S3O3F8 (P1) was studied in r2SCAN+D4, where its enthalpy of formation equals -1.6 eV per atom.
Within r²SCAN, half-Heusler ZrNiPb is found to have an enthalpy of formation of -0.5 eV per atom.
Cu2FeGeS4 (I-42m) was studied in r²SCAN, where its enthalpy of formation equals -0.5 eV per atom.
Within r²SCAN, CoFeF7 (Imma) is found to have an enthalpy of formation of -2.2 eV per atom.